LaRu₂SiAs (space group I4mm), (100) surface, 6.3 Å thin film | SG4 | density of states within about 0.2 eV of the Fermi energy 0.815 states/eV per atom
Ru2PtNiAl4 (space group R-3m), (11-20) surface, 6.3 Å film | r2SCAN | density of states within about 0.2 eV of the Fermi energy 0.520 states/eV per atom